According to DFT-PBEsol, ZnAl2ZrN4 in Pm (remark: doubtful) has a direction-averaged hole mass mh (harmonic mean) of 2.237 m0.
At the r2SCAN+rVV10 level, W3MoO12 in P4 (-2% (001) biaxial strain) shows a direction-averaged hole mass mh (harmonic mean) of 1.122 m0, a total energy per atom referenced to zero strain of 7.620 meV/atom and an average in-plane stress (σxx + σyy)/2 (tensile > 0) of -4.883 GPa.
According to DFT (LDA), Ga2AlP3 in Imm2 has a direction-averaged hole mass mh (harmonic mean) of 0.245 m0.
According to DFT-r2SCAN, RbNbS3 in Amm2 (remark: doubtful: the gap is so narrow that the bands may be inverted) has a direction-averaged hole mass mh (harmonic mean) of 0.608 m0.
According to DFT-PBE, Cd2SnGeO6 in R3 ((0001)-plane biaxial strain: +1%, cell clamped out of plane) has a direction-averaged hole mass mh (harmonic mean) of 2.124 m0, a total energy per atom referenced to zero strain of 2.751 meV/atom and an average in-plane stress (σxx + σyy)/2 (tensile > 0) of 4.022 GPa.
According to DFT-PBEsol, Al3GaO6 in R-3 has a direction-averaged hole mass mh (harmonic mean) of 1.843 m0.
According to DFT-PBEsol, Sc3AlN4 in P-43m ([110] axis strained uniaxially by -1.5%) has a direction-averaged hole mass mh (harmonic mean) of 2.090 m0, a total energy per atom referenced to zero strain of 1.408 meV/atom and an axial stress under uniaxial loading (tensile positive) of -2.251 GPa.
At the rev-vdW-DF2 level, Ge2Sc2Te5 in P-3m1 shows a direction-averaged hole mass mh (harmonic mean) of 0.615 m0.
At the PBE+D3(BJ) level, BiIn2GaSe6 in R3 (+3.6% shear, axes [11-20] and [0001]) (remark: doubtful) shows a direction-averaged hole mass mh (harmonic mean) of 0.566 m0.
At the DFT-PBEsol level, In2GaAlN4 in Cm shows a direction-averaged hole mass mh (harmonic mean) of 0.308 m0.
At the DFT-PBE level, Ti2SiO6 in C2 (-3% uniaxial strain along [001], other dimensions held) (remark: doubtful) shows a direction-averaged hole mass mh (harmonic mean) of 2.061 m0.
At the RPBE level, silicon carbide in P3m1 (3 GPa) shows a direction-averaged hole mass mh (harmonic mean) of 0.563 m0. Measurements on SiC (6H, P63mc) find a hole mass of 1 m_e (p-type, Hall measurements).
At the AM05 level, LiInSeTe in I2_12_12_1 shows a direction-averaged hole mass mh (harmonic mean) of 0.392 m0.
According to DFT-r2SCAN, Cd4SeTe3 in P3m1 (-1% biaxial strain in the (0001) plane) has a direction-averaged hole mass mh (harmonic mean) of 0.239 m0, a total energy per atom referenced to zero strain of 1.907 meV/atom and an average in-plane stress (σxx + σyy)/2 (tensile > 0) of -0.777 GPa.
At the LAK level, ZnHfP2 in R3m shows a direction-averaged hole mass mh (harmonic mean) of 0.602 m0.
At the DFT (LDA) level, KAg2PS4 in I-42m shows a direction-averaged hole mass mh (harmonic mean) of 0.557 m0.
At the DFT-PBEsol level, Li7TaO6 in R3 (+1% (0001) biaxial strain) (remark: doubtful: the differences between the cells may be largely numerical noise or rounding) shows a direction-averaged hole mass mh (harmonic mean) of 1.162 m0.
At the DFT-PBE level, paraelectric LiNbO3 in R-3c shows a direction-averaged hole mass mh (harmonic mean) of 1.837 m0.
According to revPBE, titanium orthosilicate in Cmmm has a direction-averaged hole mass mh (harmonic mean) of 1.911 m0.
According to PBEsol+U, LuZn3PAs2 in P-6m2 (ε = +1% along [0001], all other strain components zero) (remark: doubtful) has a direction-averaged hole mass mh (harmonic mean) of 0.189 m0.
According to AM05, ScZnGaO4 in R3m (remark: doubtful) has a direction-averaged hole mass mh (harmonic mean) of 0.958 m0.
At the r2SCAN+rVV10 level, W2Mo2SSe7 in Pm (+3% biaxial strain in the (001) plane) shows a direction-averaged hole mass mh (harmonic mean) of 0.723 m0.
According to DFT-PBEsol, corundum-type indium(III) oxide in R-3c (+3% shear, axes [1-100] and [0001]) (remark: doubtful) has a direction-averaged hole mass mh (harmonic mean) of 1.557 m0.
According to DFT (LDA), TiZrSi2O8 in I-4m2 has a direction-averaged hole mass mh (harmonic mean) of 2.122 m0.
According to DFT-PBE, NaO3Cl in P2_1/m (remark: doubtful) has a direction-averaged hole mass mh (harmonic mean) of 2.880 m0.
At the DFT-PBEsol level, HfNF in F-43m (remark: doubtful) shows a direction-averaged hole mass mh (harmonic mean) of 1.281 m0.
According to LAK, cadmium metavanadate in C2/m has a direction-averaged hole mass mh (harmonic mean) of 2.641 m0.
At the DFT-PBE level, Sr2BiTaO6 in Pmm2 shows a direction-averaged hole mass mh (harmonic mean) of 1.176 m0.
At the DFT-PBE level, TiSn2N4 in I-42d shows a direction-averaged hole mass mh (harmonic mean) of 1.530 m0.
At the DFT-r2SCAN level, Pb2ZrTiO6 in Pmm2 (remark: doubtful) shows a direction-averaged hole mass mh (harmonic mean) of 0.560 m0.
According to DFT-r2SCAN, Ge8S2Se5Te in Pm ([100] axis strained uniaxially by -2%) has a direction-averaged hole mass mh (harmonic mean) of 0.400 m0.
At the r2SCAN+rVV10 level, AlB7P8 in Imm2 shows a direction-averaged hole mass mh (harmonic mean) of 0.442 m0.